Computed values

harmonic transition-state theory on r2SCAN+rVV10//rev-vdW-DF2 predicts that the reaction CHC(O)CC(O)O* + O* → CC(O)CC(O)O* + OH* on the Ir(100) surface (remark: the same calculation in rev-vdW-DF2 missed its lab check on barriers; a lower minimum lies just before the saddle) has a log10(kf/s⁻¹) at 200 °C, per site at unit coverages of 6.4, a log10(kf/s⁻¹) at 300 °C, per site at unit coverages of 7.5 and a log10(kf/s⁻¹) at 400 °C, per site at unit coverages of 8.4.
harmonic transition-state theory on r2SCAN+rVV10//rev-vdW-DF2 gives the splitting of CH3C(CH)N* into CH3CN* and CH* on the (010) face of NiSi terminated by nickel and silicon (b the shortest axis, c the longest) (remark: the same calculation in rev-vdW-DF2 missed its lab check on barriers; the barrier may be too low, as DFT didn't follow the whole path) a log10(k1/s⁻¹), forward step, T = 200 °C of -0.5, a log10(k1/s⁻¹), forward step, T = 300 °C of 1.9, a log10(k1/s⁻¹), forward step, T = 400 °C of 3.6 and a base-10 logarithm of the per-site reverse rate constant in s⁻¹ at 300 °C and unit coverages of 0.2.
harmonic transition-state theory on r2SCAN+rVV10//rev-vdW-DF2 gives the reaction CH3CH2OH* → CH3CH2O* + H* on Mo(110) precovered with 2.9 (CH3)3CN per nm² (1.75 nm² cell) (remark: the same calculation in rev-vdW-DF2 missed its lab check on clean surfaces' barriers) a log10(k1/s⁻¹), forward step, T = 200 °C of 9.1, a log10(k1/s⁻¹), forward step, T = 300 °C of 9.6, a log10(k1/s⁻¹), forward step, T = 400 °C of 10.0 and a base-10 logarithm of the per-site reverse rate constant in s⁻¹ at 300 °C and unit coverages of -5.0.
harmonic transition-state theory on rev-vdW-DF2 predicts that the reaction Co(tmeda)* → Co(CH3N(CH3)CH2CHN(CH3)CH3)* + H* on Co/Si-terminated CoSi2(110) (tmeda: tetramethylethylenediamine) (remark: this method missed its lab check on barriers) has a log10(k1/s⁻¹), forward step, T = 200 °C of 7.5, a log10(k1/s⁻¹), forward step, T = 300 °C of 8.6, a log10(k1/s⁻¹), forward step, T = 400 °C of 9.5 and a base-10 logarithm of the per-site reverse rate constant in s⁻¹ at 300 °C and unit coverages of 5.2.
harmonic transition-state theory on RPBE//rev-vdW-DF2 predicts that α-H elimination from adsorbed CpRu(CO)2(C2H5) to CpRu(CO)2(CHCH3)* + H* on Ru(0001) precovered with 7.5 NH/nm² (1.59 nm² cell) (remark: the layer has a lower arrangement that the search missed; only an estimate, as no saddle converged; may be too fast, as any rise to the separated fragments isn't counted; the reactant is unbound in this method, so this means little) has a log10(k1/s⁻¹), forward step, T = 200 °C of 3.5, a log10(k1/s⁻¹), forward step, T = 300 °C of 5.1 and a log10(k1/s⁻¹), forward step, T = 400 °C of 6.3.
harmonic transition-state theory on RPBE//rev-vdW-DF2 predicts that the reaction Ta((CH3)3CN)(HN(CH3)2)(N(CH3)2)2N* → Ta((CH3)3CN)(N(CH3)2)2N* + HN(CH3)2* on N-terminated ε-TaN(10-11) has a log10(k1/s⁻¹), forward step, T = 200 °C of 10.9, a log10(k1/s⁻¹), forward step, T = 300 °C of 11.3, a log10(k1/s⁻¹), forward step, T = 400 °C of 11.7 and a base-10 logarithm of the per-site reverse rate constant in s⁻¹ at 300 °C and unit coverages of -6.7.
harmonic transition-state theory on optB88-vdW//rev-vdW-DF2 predicts that BH3* → BH2* + H* on Rh(100) (remark: the same calculation in rev-vdW-DF2 missed its lab check on barriers) has a log10(k1/s⁻¹), forward step, T = 200 °C of 13.0, a log10(k1/s⁻¹), forward step, T = 300 °C of 13.1, a log10(k1/s⁻¹), forward step, T = 400 °C of 13.1, a base-10 logarithm of the per-site reverse rate constant in s⁻¹ at 300 °C and unit coverages of 8.8 and a base-10 logarithm of the reactive sticking coefficient at 300 °C of 0.0.
harmonic transition-state theory on r2SCAN+rVV10//rev-vdW-DF2 predicts that CH4* dissociating to CH3* + H* on Al/Cu-terminated η2-CuAl(001) (b < c < a) (remark: the same calculation in rev-vdW-DF2 missed its lab check on barriers) has a log10(k1/s⁻¹), forward step, T = 200 °C of -3.5, a log10(k1/s⁻¹), forward step, T = 300 °C of -1.1, a log10(k1/s⁻¹), forward step, T = 400 °C of 0.6, a base-10 logarithm of the per-site reverse rate constant in s⁻¹ at 300 °C and unit coverages of 0.2 and a base-10 logarithm of the reactive sticking coefficient at 300 °C of -12.2.
harmonic transition-state theory on optB88-vdW//rev-vdW-DF2 predicts that the decomposition of adsorbed BH2N(C(CH3)(NCH(CH3)2))(CH(CH3)2) to adsorbed N,N'-diisopropylacetamidinate and adsorbed BH2 on Cu(111) (iPr-amd: N,N'-diisopropylacetamidinate) (remark: the same calculation in rev-vdW-DF2 missed its lab check on barriers; a lower, chelated state may have been missed) has a log10(k1/s⁻¹), forward step, T = 200 °C of 1.2, a log10(k1/s⁻¹), forward step, T = 300 °C of 3.3 and a log10(k1/s⁻¹), forward step, T = 400 °C of 4.8.
harmonic transition-state theory on RPBE//rev-vdW-DF2 gives the HfNI2* + H* → HfNI* + HI* step on the (100) surface of HfN with mixed Hf/N termination (remark: close to its periodic image, so may depend on the cell's size; freeing the products takes more than this barrier; the path's real top is probably higher; only an estimate, as no saddle converged; a reactant or product has no intact minimum) a log10(kf/s⁻¹) at 200 °C, per site at unit coverages of -20.8, a log10(kf/s⁻¹) at 300 °C, per site at unit coverages of -14.9 and a log10(kf/s⁻¹) at 400 °C, per site at unit coverages of -10.7.
harmonic transition-state theory on r2SCAN+rVV10//rev-vdW-DF2 predicts that the reaction Ni(iPr-amd)2* → Ni(iPr-amd)* + iPr-amd* on Al-terminated Ni2Al3(10-11) (iPr-amd: N,N'-diisopropylacetamidinate) (remark: the same calculation in rev-vdW-DF2 missed its lab check on barriers) has a log10(k1/s⁻¹), forward step, T = 200 °C of 6.5, a log10(k1/s⁻¹), forward step, T = 300 °C of 7.7, a log10(k1/s⁻¹), forward step, T = 400 °C of 8.6, a base-10 logarithm of the per-site reverse rate constant in s⁻¹ at 300 °C and unit coverages of -5.8 and a base-10 logarithm of the reactive sticking coefficient at 300 °C of 0.0.
harmonic transition-state theory on r2SCAN+rVV10//rev-vdW-DF2 gives the reaction Ru(C6H6)(chd)* → Ru(cyclo[CCHCHCHCHCH])(chd)* + H* on Al-terminated RuAl(100) precovered with 16.1 H per nm² (1.61 nm² cell, chd: 1,3-cyclohexadiene) (remark: the same calculation in rev-vdW-DF2 missed its lab check on clean surfaces' barriers; the barrier may be too high, as the path starts above the reactants' lowest state; may be too fast, as any rise to the separated fragments isn't counted) a log10(k1/s⁻¹), forward step, T = 200 °C of -6.2, a log10(k1/s⁻¹), forward step, T = 300 °C of -2.8 and a log10(k1/s⁻¹), forward step, T = 400 °C of -0.4.
harmonic transition-state theory on RPBE//rev-vdW-DF2 predicts that the reaction iPr-amd* → CH3CH(CH3)NC(CH3)NC(CH3)CH3* + H* on Al-terminated NiAl(100) (iPr-amd: N,N'-diisopropylacetamidinate) has a log10(k1/s⁻¹), forward step, T = 200 °C of 2.1, a log10(k1/s⁻¹), forward step, T = 300 °C of 3.8, a log10(k1/s⁻¹), forward step, T = 400 °C of 5.0 and a base-10 logarithm of the per-site reverse rate constant in s⁻¹ at 300 °C and unit coverages of 2.9.
harmonic transition-state theory on RPBE//rev-vdW-DF2 gives the reaction SiF3N(CH3)2* → SiF2N(CH3)2* + F* on Si/Ti-terminated C54-TiSi2(131) (axes a < b < c) (remark: DFT didn't follow the whole path) a log10(k1/s⁻¹), forward step, T = 200 °C of 8.1, a log10(k1/s⁻¹), forward step, T = 300 °C of 8.8, a log10(k1/s⁻¹), forward step, T = 400 °C of 9.3, a base-10 logarithm of the per-site reverse rate constant in s⁻¹ at 300 °C and unit coverages of -2.8 and a base-10 logarithm of the reactive sticking coefficient at 300 °C of -9.0.
harmonic transition-state theory on RPBE//rev-vdW-DF2 predicts that the reaction SiH3N(CH3)2* → N(CH3)2* + SiH3* on Si-terminated TaSi2(10-12) precovered with 7.9 Cl per nm² (1.53 nm² cell) (remark: the surface itself rearranges; the layer rearranges into a higher form than its reference, and a lower one may exist; an adsorbed state may be short-lived; it may split as it lands; the layer has a lower arrangement that the search missed; may include a further rebuilding of the surface; may be too fast, as any rise to the separated fragments isn't counted; the reactant is unbound in this method, so this means little) has a log10(k1/s⁻¹), forward step, T = 200 °C of 6.9, a log10(k1/s⁻¹), forward step, T = 300 °C of 8.1 and a log10(k1/s⁻¹), forward step, T = 400 °C of 8.9.
harmonic transition-state theory on rev-vdW-DF2 gives adsorbed H2 reacting with adsorbed Br to give adsorbed HBr and adsorbed H on Si-terminated HfSi(210) (axes b < c < a) (remark: this method missed its lab check on barriers; probably too high; no saddle, and the path may rise further) a log10(kf/s⁻¹) at 200 °C, per site at unit coverages of -7.2, a log10(kf/s⁻¹) at 300 °C, per site at unit coverages of -3.4, a log10(kf/s⁻¹) at 400 °C, per site at unit coverages of -0.8 and a base-10 logarithm of the per-site reverse rate constant in s⁻¹ at 300 °C and unit coverages of 8.4.
harmonic transition-state theory on optB88-vdW//rev-vdW-DF2 gives the reaction Si3H8* + I* → SiH3SiH2SiH2* + HI* on Mo/Si-terminated tetragonal MoSi2(110) (remark: the same calculation in rev-vdW-DF2 missed its lab check on barriers; an adsorbate has partly split) a log10(kf/s⁻¹) at 200 °C, per site at unit coverages of 1.8, a log10(kf/s⁻¹) at 300 °C, per site at unit coverages of 3.7 and a log10(kf/s⁻¹) at 400 °C, per site at unit coverages of 5.2.
harmonic transition-state theory on RPBE//rev-vdW-DF2 predicts that reaction of adsorbed Co(tmeda)Cl2 with adsorbed B to give adsorbed Co(tmeda)Cl and adsorbed BCl on Co(0001) (tmeda: tetramethylethylenediamine) (remark: a bond is so stretched that an adsorbate may be little more than its pieces; the path may not begin at the reactant's pose; only an estimate, as no saddle converged; further bonds break past the saddle) has a log10(kf/s⁻¹) at 200 °C, per site at unit coverages of 3.4, a log10(kf/s⁻¹) at 300 °C, per site at unit coverages of 5.1 and a log10(kf/s⁻¹) at 400 °C, per site at unit coverages of 6.3.
harmonic transition-state theory on r2SCAN+rVV10//rev-vdW-DF2 predicts that the splitting of surface-bound SiH3N(CH3)2 into adsorbed SiH2N(CH3)2 and one hydrogen adatom on the silicon-terminated (110) face of Mo3Si precovered with 8.9 chlorine atoms per square nanometer (1.35 nm² cell) (remark: the same calculation in rev-vdW-DF2 missed its lab check on clean surfaces' barriers; the layer rearranges into a higher form than its reference, and a lower one may exist; may be too fast, as any rise to the separated fragments isn't counted) has a log10(k1/s⁻¹), forward step, T = 200 °C of -6.5, a log10(k1/s⁻¹), forward step, T = 300 °C of -3.4, a log10(k1/s⁻¹), forward step, T = 400 °C of -1.3 and a log₁₀ of the reaction probability per gas-surface collision at 300 °C, without blocking by the layer of -15.5.
harmonic transition-state theory on optB88-vdW//rev-vdW-DF2 gives the reaction Al(EtCp)I* → AlI* + (EtCp)* on Al/Co-terminated CoAl(110) (remark: the same calculation in rev-vdW-DF2 missed its lab check on barriers; an adsorbate's ring lies on the surface, and has nearly left its metal) a log10(k1/s⁻¹), forward step, T = 200 °C of 7.8, a log10(k1/s⁻¹), forward step, T = 300 °C of 8.7 and a log10(k1/s⁻¹), forward step, T = 400 °C of 9.4.
harmonic transition-state theory on RPBE//rev-vdW-DF2 predicts that Si2H6* → 2 SiH3* on Si-terminated tetragonal WSi2(112) with 8.0 Cl/nm² preadsorbed (1.24 nm² cell) (remark: the surface itself rearranges; the layer has a lower arrangement that the search missed; may include a further rebuilding of the surface; no saddle, and the path may rise further; the reactant is unbound in this method, so this means little) has a log10(k1/s⁻¹), forward step, T = 200 °C of -15.5, a log10(k1/s⁻¹), forward step, T = 300 °C of -10.3 and a log10(k1/s⁻¹), forward step, T = 400 °C of -6.5.
harmonic transition-state theory on rev-vdW-DF2 gives the reaction Al(C2H5)3I(a) + Cu(a) → Al(C2H5)2I(a) + Cu(C2H5)(a) on Al/Cu-terminated (101) θ-CuAl2 (remark: this method missed its lab check on barriers; a lower path, on which other bonds change too, may exist; only an estimate, as no saddle converged) a log10(kf/s⁻¹) at 200 °C, per site at unit coverages of 6.6, a log10(kf/s⁻¹) at 300 °C, per site at unit coverages of 7.7 and a log10(kf/s⁻¹) at 400 °C, per site at unit coverages of 8.4.
harmonic transition-state theory on r2SCAN+rVV10//rev-vdW-DF2 predicts that the NH3* + I* → NH2* + HI* step on Sc/Si-terminated ScSi(010) in the c < a < b axis setting (remark: the same calculation in rev-vdW-DF2 missed its lab check on barriers; a lower path, on which other bonds change too, may exist) has a log10(kf/s⁻¹) at 200 °C, per site at unit coverages of -11.1, a log10(kf/s⁻¹) at 300 °C, per site at unit coverages of -6.9, a log10(kf/s⁻¹) at 400 °C, per site at unit coverages of -3.9 and a base-10 logarithm of the per-site reverse rate constant in s⁻¹ at 300 °C and unit coverages of 9.0.
harmonic transition-state theory on RPBE//rev-vdW-DF2 predicts that AlI4* → AlI3* + I* on D0₂₃-ZrAl3(110), Al-terminated (remark: no saddle, as the path falls straight to the products) has a log10(k1/s⁻¹), forward step, T = 200 °C of 8.5, a log10(k1/s⁻¹), forward step, T = 300 °C of 9.2, a log10(k1/s⁻¹), forward step, T = 400 °C of 9.7 and a base-10 logarithm of the per-site reverse rate constant in s⁻¹ at 300 °C and unit coverages of -1.0.